Computed values

[GGA-PBEsol] (111) superlattice composed of the perovskites BaTiO3 and BaSnO3, alternating slabs of 2 and 2 cation planes, no applied stress, R-3m, pseudocubic basis (a ≤ b ≤ c) (remark: not checked against measurements): lattice constant a = 4.046 Å, b lattice parameter = 4.046 Å, c-axis lattice constant = 4.046 Å, cell volume divided by the number of formula units = 66.22 Å3, average M–X–M angle between connected octahedra = 179.9 °
[HSE] V_N near the Al0.5Ga0.5N/GaN(0001) interface, with the Al0.5Ga0.5N pseudomorphic, interface 1: Ga-polar GaN(0001) in contact with Al0.5Ga0.5N, site 6.1 Å into Al0.5Ga0.5N with 2 Al and 2 Ga neighbours (remark: one site in one model; a metastable level; this method missed its lab check): vertical charge transition level above the GaN VBM (charge +2 → +1) = 1.58 eV, Franck-Condon shift in the final state of the +2 → +1 charge transition = 1.06 eV, ΔQ between the relaxed geometries of charge states +2 and +1 = 3.7 amu^½ Å
[PBEsol on r2SCAN+rVV10 geometries] a shorted capacitor of polar (Pca21) HfO2 (001) between Ti-ended TiN(111) electrodes, 8 cation planes thick, rock-salt TiN strained to fit the film, abrupt single-domain model, polarization counted from cubic fluorite, with 1 O added for each outermost cation at its top interface, at the top electrode (remark: the same calculation in r2SCAN+rVV10 missed its lab check; includes any change in the interface's bonding): change in electron barrier height on polarisation reversal (pointing away from the electrode minus towards it) = 0.61 eV
[optB88-vdW//rev-vdW-DF2] NH3(ads) → NH2(ads) + H(ads) on Mo(110) at a CH2CHCHCH2 precoverage of 1.8 nm⁻², in-plane cell area 1.12 nm² (remark: the same calculation in rev-vdW-DF2 missed its lab check on clean surfaces' barriers; the layer has a lower arrangement that the search missed): ETS − EIS, with the adsorbed reactant as initial state = 0.77 eV, reverse activation energy relative to the separately adsorbed products = 1.85 eV, change in transition-state energy from the clean surface, with both energies relative to the gas = 0.12 eV